HSE06 gives the (Nb_Zr–V_O) defect complex in monoclinic O2Zr in P21/c (charge -2, spin 1/2, on the O site with 4 Zr at a mean 2.21 Å, about C1 symmetry, nucleus: Zr with 6 O at 2.02 to 2.35 Å, 3.13 Å from the atom with the most spin) (remark: hardly checked against measurements for such a metal; the isotropic part is numerically unsure by about 3 MHz; the isotropic part lacks core polarization) a principal ⁹¹Zr hyperfine value (smallest in size) of 6.18 MHz, a principal ⁹¹Zr hyperfine value (middle in size) of 8.38 MHz and a principal ⁹¹Zr hyperfine value (largest in size) of 10.1 MHz.